Calculated properties

Task: estimate the MACE-MPA-0 (machine-learned potential) result for B<sub>24</sub>C<sub>5</sub>As (Cm) (far pair).
Answer: energy change ΔE on forming the pair from isolated defects 0.092 eV

Task: estimate the r2SCAN+D3(BJ)-ATM result for N substituting for O (next to 1 Nb and 2 V) in VNbO4 (I-4m2) (1 in 20) (remark: doubtful: the average over energy may be far from the value at the Fermi level itself, and can even change the other way).
Answer: average DOS within approximately ±0.4 eV of the Fermi level 0.247 states/eV per atom

Q: What does DFT (PBEsol) give for a neutral N vacancy (site 2 of 5) in GaAl4N5 (Cm) (50-atom cell)?
A: The cell spin magnetic moment is 1 μ_B and the largest local spin magnetic moment μ<sub>spin</sub> is 0.065 μ_B.

Task: estimate the DD-RSH-CAM result for CaB2H8 (P42/m).
Answer: calculated width of the largest electronic gap close to E<sub>F</sub> 8.556 eV and calculated ε(lowest unoccupied) − ε(highest occupied) 8.556 eV

Q: What does DFT (PBEsol) give for a (100) film of RhVAs (about 12 Å thick, with Sb for the outermost As) (remark: doubtful)?
A: The mean NN distance is 2.441 angstrom, the thickness t measured between outermost atomic centres is 12.97 angstrom and the distance from a substituted site to the nearest host atom in the film is 2.583 angstrom.

Q: What does DFT (PBEsol) give for CuNi<sub>2</sub> (C2/c)?
A: The volume is 10.7 Å³ per atom.

Task: estimate the PET-MAD-S 1.6 (machine-learned potential) result for Sb substituting for Sn (next to 3 Ni and 3 Pd) in PdAuNiSn2 (P3m1) (1 in 12).
Answer: substitutional energy 0.34 eV

Task: estimate the r2SCAN meta-GGA result for Mo substituting for Cu in chalcopyrite CuInS2 (I-42d) (12.5% Mo).
Answer: unit-cell parameter a 5.580 angstrom, lattice parameter c 11.12 angstrom, avg. dopant–NN distance (4 neighbors) 2.312 angstrom and lattice volume change on a per-atom basis 2.057 %

Task: estimate the HSE06 hybrid DFT result for neutral antisite vanadium on the La sublattice in VZnLa<sub>2</sub>O<sub>6</sub> (R-3) (30-atom cell, from the pure elements).
Answer: formation energy E<sub>f</sub> 3.93 eV

Q: What does DFT (PBEsol) give for the (10-10) face of NbTa<sub>2</sub> (P-3m1) (4.0 Å film)?
A: The E<sub>vac</sub> − E<sub>F</sub> is 4.20 eV.

Task: estimate the WC result for the (010) surface of Tl2Se3 (C2/c) (12.6 Å film).
Answer: electron affinity χ 3.86 eV

Q: What does SevenNet-l3i5+D3(BJ) (machine-learned potential) give for the (110) face of BeSiSb<sub>2</sub> (I-42d) (10.2 Å film)?
A: The surface formation energy is 0.85 J m⁻².

Task: estimate the DFT-LDA result for a substitutional Ga impurity at the Al site (site 8 of 15) in Al<sub>13</sub>Co<sub>4</sub> (Pnnm) (1 in 78).
Answer: average DOS within approximately ±0.4 eV of the Fermi level 0.317 states/eV per atom

Task: estimate the HSE06 hybrid DFT result for a neutral Si-site vacancy in Al<sub>3</sub>FeTi<sub>3</sub>Si<sub>2</sub> (P31m) (27-atom cell).
Answer: average DOS within approximately ±0.4 eV of the Fermi level 0.490 states/eV per atom

Q: What does vdW-DF3-opt1 give for a substitutional Nb impurity at the Ti site (3-fold site) in W<sub>2</sub>Ti<sub>2</sub>C<sub>3</sub> (R3m) (1 in 8)?
A: The average DOS within approximately ±0.4 eV of the Fermi level is 0.430 states/eV per atom.

Q: What does r2SCAN meta-GGA give for the (010) face of PdMnTe<sub>4</sub> (C2/m) (4.0 Å film)?
A: The magnetic moment is 0.83 Bohr magnetons per atom.